Calculated properties

r²SCAN gives Cs2RbCd2F7 (I4/mmm) a NN Cd–F separation of 2.21 Å, a NN Cs–F separation of 2.99 Å and a NN Rb–F separation of 3.09 Å.

r2SCAN+rVV10 predicts that C4H6FO6Tb (C2/m) has a NN H–O separation of 0.98 Å, a NN H–C separation of 1.09 Å, a NN C–O separation of 1.25 Å and a NN Tb–F separation of 2.23 Å.

r2SCAN+rVV10 predicts that Br3HLa2 (C2/m) has a NN La–H separation of 2.42 Å and a NN La–Br separation of 3.02 Å.

r²SCAN predicts that Cu6Zn (R-3) has a smallest copper–copper separation d_min of 2.46 Å and a smallest zinc–zinc separation d_min of 2.49 Å.

r2SCAN+rVV10 gives Cl2IKO2 (Cmcm) a NN I–O separation of 1.78 Å, a NN I–Cl separation of 2.55 Å and a NN K–O separation of 2.63 Å.

r2SCAN+U gives BaCeCl4 (barium cerium chloride) (C2/c) a NN Ce–Cl separation of 2.99 Å and a NN Ba–Cl separation of 3.16 Å.

r²SCAN gives InTiSe2 (indium titanium selenide) (R3m) a NN Ti–Se separation of 2.56 Å and a NN In–Se separation of 3.36 Å.

r²SCAN gives CS3Zr3 (P21/m) a NN Zr–C separation of 2.30 Å and a NN Zr–S separation of 2.52 Å.

r²SCAN predicts that Hf6SnSb2 (P-62m) has a NN Hf–Sn separation of 2.78 Å and a NN Hf–Sb separation of 2.86 Å.

r²SCAN predicts that the Zr-Fe-Ir compound Zr2FeIr9 (P4/mmm) has a NN Fe–Ir separation of 2.69 Å, a smallest iridium–iridium separation d_min of 2.69 Å and a NN Zr–Ir separation of 2.77 Å.

r²SCAN predicts that MnFe6B2 (Immm) has a smallest boron–boron separation d_min of 1.77 Å, a NN Fe–B separation of 2.12 Å and a NN Mn–Fe separation of 2.40 Å.

r²SCAN gives Ca3La2N4 (calcium lanthanum nitride) (C2/m) a NN La–N separation of 2.34 Å and a NN Ca–N separation of 2.46 Å.

r²SCAN gives the V-Rh-Au compound V6RhAu (Pm-3) a smallest vanadium–vanadium separation d_min of 2.35 Å, a NN V–Rh separation of 2.67 Å and a NN V–Au separation of 2.70 Å.

r2SCAN+U predicts that Fe3Li4O16Sb2V3 (P1) has a NN Li–O separation of 1.80 Å, a NN V–O separation of 1.93 Å, a NN Fe–O separation of 1.94 Å and a NN Sb–O separation of 1.98 Å.

r²SCAN predicts that the Pd-Pt-Cu compound Pd4Pt5Cu2 (C2/m) has a smallest palladium–palladium separation d_min of 2.64 Å, a smallest copper–copper separation d_min of 2.69 Å, a NN Pd–Cu separation of 2.70 Å and a smallest platinum–platinum separation d_min of 2.70 Å.

r²SCAN predicts that Ba6Mg2In (Fmmm) has a NN Ba–In separation of 3.65 Å and a NN Ba–Mg separation of 3.70 Å.

r²SCAN predicts that Au2Al2SeS3 (C2) has a NN Al–S separation of 2.28 Å, a NN Au–S separation of 2.34 Å and a NN Al–Se separation of 2.36 Å.

r2SCAN+U gives Bi2CoO6 (Pnnm) a NN Co–O separation of 1.88 Å and a NN Bi–O separation of 2.14 Å.

r2SCAN+rVV10 predicts that Rb3Bi3SnS8 (R-3m) has a NN Sn–S separation of 2.60 Å, a NN Bi–S separation of 2.82 Å and a NN Rb–S separation of 3.29 Å.

r²SCAN gives Ca3Pd2In2 (Pbcm) a NN Pd–In separation of 2.72 Å, a NN Ca–Pd separation of 3.02 Å and a NN Ca–In separation of 3.20 Å.

r²SCAN gives NiRhSi (Pnma) a NN Ni–Si separation of 2.26 Å and a NN Rh–Si separation of 2.44 Å.

r²SCAN gives BaCdPuO5 (barium cadmium plutonium oxide) (C2/c) a NN Pu–O separation of 1.95 Å, a NN Cd–O separation of 2.13 Å and a NN Ba–O separation of 2.71 Å.

r²SCAN gives Y2Pt3AlSi4 (P-4m2) a NN Pt–Si separation of 2.38 Å, a NN Al–Si separation of 2.53 Å and a NN Y–Si separation of 3.06 Å.

r2SCAN+rVV10 gives GeK4Se6Sn (P1) a NN Ge–Se separation of 2.30 Å, a NN Sn–Se separation of 2.47 Å and a NN K–Se separation of 3.25 Å.

r2SCAN+rVV10 gives Ba2IrNSe (P4/mmm) a NN Ir–N separation of 1.88 Å, a NN Ba–N separation of 2.87 Å and a NN Ba–Se separation of 3.44 Å.

r²SCAN gives the Sc-Ta-Fe compound ScTaFe2 (P4/mmm) a NN Sc–Fe separation of 2.65 Å and a NN Ta–Fe separation of 2.65 Å.

r2SCAN+rVV10 predicts that La6Bi3TeSe2 (C2/m) has a NN La–Se separation of 3.11 Å, a NN La–Bi separation of 3.20 Å and a NN La–Te separation of 3.22 Å.

r²SCAN predicts that B2CaLaNi6Pd2 (P6/mmm) has a NN Ni–B separation of 2.02 Å, a NN Ni–Pd separation of 2.63 Å, a NN La–Ni separation of 2.91 Å and a NN Ca–Pd separation of 2.96 Å.

r²SCAN predicts that the Re-Fe compound Re3Fe2 (P4132) has a smallest iron–iron separation d_min of 2.42 Å and a NN Re–Fe separation of 2.61 Å.

r2SCAN+rVV10 predicts that LiPbSb (lithium lead antimonide) (P4/nmm) has a NN Li–Sb separation of 2.88 Å and a NN Pb–Sb separation of 3.03 Å.

r²SCAN gives the La-Pd-Ga compound La2Pd3Ga5 (Ibam) a NN Pd–Ga separation of 2.55 Å and a NN La–Ga separation of 3.20 Å.

r²SCAN gives RbCuO (rubidium copper oxide) (I4/mmm) a NN Cu–O separation of 1.82 Å and a NN Rb–O separation of 2.85 Å.